First-principles data

DD-PBE0 on HSE06 geometries run on 3C-SiC, Au atom occupying a Si lattice site (AuSi), 3C polytype, charge +2, spin 1/2, about C3v symmetry, nucleus: C with 3 Si at 1.88 Å and 1 Au at 2.10 Å, with the most spin finished: isotropic ¹³C hyperfine coupling a = 32.4 MHz, axial ¹³C hyperfine coupling b (A∥ = a + 2b) = 34.2 MHz, net spin on the atom (in its Voronoi cell) = 0.346 electrons
PBEsol on HSE06 geometries run on cubic diamond (C), S on a lattice site paired with N on a lattice site (SC–NC), charge 0, spin 1/2, about Cs symmetry, nucleus: C with 3 C at 1.49 to 1.53 Å and 1 S at 1.77 Å, 1.77 Å from the atom with the most spin (remark: this charge is never the stable one) finished: isotropic ¹³C hyperfine coupling a = 143 MHz, axial ¹³C hyperfine coupling b (A∥ = a + 2b) = 8.97 MHz, net spin on the atom (in its Voronoi cell) = 0.088 electrons